{"compound": "NaGaAs", "space_group": "C2/m", "method": "r²SCAN", "remark": "without LO-TO splitting", "ω_max(Γ) [cm⁻¹]": 263}
{"compound": "CsLiZnF6", "space_group": "P312, No. 149", "system": "under +3% shear between [11-20] and [1-100]", "method": "PBEsol+U", "calculated bandgap energy [eV]": 0.00}
{"compound": "zirconium monogermanide", "space_group": "P63/mmc, No. 194", "method": "RPA@r2SCAN", "relative energy vs. the Fm-3m polymorph [meV atom⁻¹]": 154.2}
{"compound": "Sr2ScIn3O8", "space_group": "Cm", "method": "r²SCAN", "calculated bandgap energy [eV]": 2.84}
{"compound": "barium nickelate", "space_group": "Pm-3m, No. 221", "method": "LAK", "remark": "doubtful", "net magnetization [Bohr magnetons per atom]": 0.27}
{"compound": "Hf2Ti3Rh", "space_group": "R-3m, No. 166", "method": "r²SCAN", "remark": "doubtful", "ρ(300 K) [μΩ-cm]": 104.9}
{"compound": "AuAlS2", "space_group": "I-42d, No. 122", "method": "PBEsol+SOC", "CBM effective mass [m_e]": 0.15}
{"compound": "KCrO2", "space_group": "Cmcm", "method": "DD-r2SCANH", "maximum site-projected spin moment [Bohr magnetons]": 2.629}
{"compound": "V2AgPd5", "space_group": "I4/mmm, No. 139", "method": "PBEsol", "remark": "not the ground state", "B_0 [GPa]": 194}
{"compound": "Ba2AgP", "space_group": "R-3m", "method": "PET-OMAD-S (machine-learned potential)", "G_VRH [GPa]": 11.79, "E_VRH [GPa]": 30.25, "elastic stiffness coefficient c11 [GPa]": 39.20, "elastic stiffness coefficient c12 [GPa]": 12.03, "elastic stiffness coefficient c13 [GPa]": 18.52, "elastic stiffness coefficient c33 [GPa]": 32.29}
{"compound": "LiRbK2OI2", "space_group": "I4mm", "method": "LDA", "lowest zone-centre optic mode frequency (negative when imaginary) [cm⁻¹]": -25.44}
{"compound": "alpha-germanium telluride", "space_group": "R3m, No. 160", "system": "biaxial ε_∥ = -0.8%, (10-10) plane", "method": "r²SCAN", "lowest zone-centre optic mode frequency (negative when imaginary) [cm⁻¹]": 96.86, "average lattice thermal conductivity at 300 K [W/mK]": 3.489, "κ_L (⊥ c, 300 K) [W/mK]": 4.177, "lattice thermal conductivity parallel to c (300 K) [W/mK]": 2.112, "direction-averaged lattice contribution to the thermal conductivity at 300 K with every element isotopically pure [W/mK]": 3.585, "lab value": "GeTe (rhombohedral, R3m): thermal conductivity 8 W/(m K) (300 K, total, p-type with high carrier concentration); unstrained GeTe (R3m): thermal conductivity 2.04 W/(m K) (lattice part), thermal conductivity 8 W/(m K) (300 K)"}